Calculated properties

| Formula | System | Theory | Distance from O to the nearest surface W atom [Å] | Longest adsorbate–surface O–W bond [Å] | Vertical position with respect to the top non-H surface atom prior to adsorption [Å] |
|---|---|---|---|---|---|
| bare W(110) | O atom (bonded to 3 W of the surface) of adsorbed atomic O, coverage 0.88 per nm² | r2SCAN+rVV10 | 2.05 | 2.06 | 1.2 |